LAK on r²SCAN geometries gives an O atom (bonded to 3 Ga; 3.16 Å from the defect) at interstitial H (charge -1; as a hydroxyl; nearest metals Ga at 2.5 Å, Ga at 2.5 Å, Ga at 2.8 Å, Ga at 3.0 Å and Ga at 3.0 Å) in a-Ga2O3 (remark: such values missed their lab check; a learned potential made the glass; metals trap two of the electrons, and in HSE06 such forms are almost never as stable as charge +1; includes a lasting rearrangement of the glass) a ¹⁷O quadrupolar coupling constant C_Q of 5.39 MHz.

DFT (PBEsol) predicts that gallium-doped wurtzite Al0.75Sc0.25N (16.7% of cation sites) ((0001) film at -3% biaxial strain, one quasi-random Al28Sc12Ga8N48 cell, single domain) (remark: not checked against measurements) has a piezoelectric tensor component e33 of 1.22 C m⁻², a piezoelectric tensor component e31 of -0.77 C m⁻², a piezoelectric tensor component e15 of -0.51 C m⁻² and a thin-film piezoelectric stress constant e31,f (clamped) of -1.28 C m⁻².